1. D023 HfAl3: r2SCAN shear modulus of elasticity 91 GPa, Young's modulus 216 GPa
2. RbCdAsTe3 (space group No. 31): r2SCAN shear modulus of elasticity 7 GPa, Young's modulus 17 GPa
3. HgSO4 (space group Pmn21): r2SCAN+rVV10 shear modulus of elasticity 22 GPa, Young's modulus 61 GPa
4. Ti2Cu3 (space group No. 139): r2SCAN shear modulus of elasticity 56 GPa, Young's modulus 149 GPa
5. BaPd (space group No. 63): r2SCAN shear modulus of elasticity 15 GPa, Young's modulus 38 GPa
6. Be4Si2C5 (space group No. 164): r2SCAN shear modulus of elasticity 130 GPa, Young's modulus 321 GPa
7. In2MoO6 (space group No. 150): r2SCAN shear modulus of elasticity 59 GPa, Young's modulus 159 GPa
8. CuHg3GaTe5 (space group No. 20): r2SCAN+rVV10 shear modulus of elasticity 17 GPa, Young's modulus 44 GPa
9. Mo2Ga2C (space group No. 194): r2SCAN shear modulus of elasticity 94 GPa, Young's modulus 237 GPa
10. Lu3Sb2Te3 (space group I4/mmm): r2SCAN+rVV10 shear modulus of elasticity 34 GPa, Young's modulus 86 GPa
11. NaCuMgTiO4 (space group No. 11): r2SCAN+U shear modulus of elasticity 60 GPa, Young's modulus 156 GPa
12. Li4Al3NbO8 (space group No. 194): r2SCAN shear modulus of elasticity 106 GPa, Young's modulus 259 GPa
13. Te3Se3 (space group No. 146): r2SCAN+rVV10 shear modulus of elasticity 13 GPa, Young's modulus 31 GPa
14. fluorite-type BiO2: r2SCAN shear modulus of elasticity 51 GPa, Young's modulus 137 GPa
15. MgHf3N4 (space group No. 221): r2SCAN shear modulus of elasticity 191 GPa, Young's modulus 461 GPa
16. Ge4O3Se5 (space group No. 3): r2SCAN shear modulus of elasticity 14 GPa, Young's modulus 36 GPa